Task: estimate the RPBE on rescaled r2SCAN geometries result for the Si-Ti pair (Si on Cu's site and Ti on Cu's site) in Cu (space group Fm-3m) (108-site supercell, 4.43 Å apart, on lattice sites 4.37 Å apart, sharing 2 host neighbours) (remark: the same calculation in r2SCAN missed its lab check on indium's pairs in Cu and Ag).
Answer: binding energy (positive if they attract) 0.026 eV

Q: What does PBEsol on rescaled r2SCAN geometries give for the Cl-F pair (Cl off-centre on a vacant Ru site and F off-centre on a vacant Ru site) in hexagonal Ru (space group #194) (supercell of 96 sites, Cl and F 2.56 Å apart on sites 2.65 Å apart, no host atom adjacent to both, 4 Ru around Cl, 3 Ru around F) (remark: the same calculation in r2SCAN missed its lab check on indium's pairs in Cu and Ag; may include binding to the vacancies beside the guests)?
A: The binding energy (positive if they attract) is 1.333 eV.